| formula | symmetry | system | method | result |
|---|---|---|---|---|
| In₂GaTe₂Se | P-3m1 | (11-20) biaxial strain, ε = +3% | optPBE-vdW | energy relative to the unstrained cell 9.468 meV/atom; mean in-plane stress, positive in tension 1.843 GPa |
| LaPtNAs | P4/nmm | - | r2SCAN meta-GGA | formation energy -0.9 eV per atom |
| PdNiO2 | R-3m | - | HSE06 hybrid DFT | density of states within about 0.2 eV of the Fermi level 0.451 states/eV per atom; mean Fermi velocity 3.868 10⁵ m/s |
| YZnPtGe2 | F222 | - | DFT (PBEsol) | volume 18 Å³ per atom |